Computed values

According to rev-vdW-DF2, the surface reaction Zn(C2H5)2(ads) + MoOF4(ads) → Zn(C2H5)2F(ads) + MoOF3(ads) on Mo(110) (remark: the barrier may be too low, as DFT didn't follow the whole path) has a Mo-F bond length in the transition state (breaking bond) of 2.76 Å, a Zn···F distance in the TS geometry (bond making) of 2.33 Å, a rigid-slab imaginary frequency at the first-order saddle point, given as a positive number of 61 cm-1, a transition-state net Bader charge of the adsorbate of -2.47 e and an E_ZPE(TS) − E_ZPE(IS) of -0.07 eV.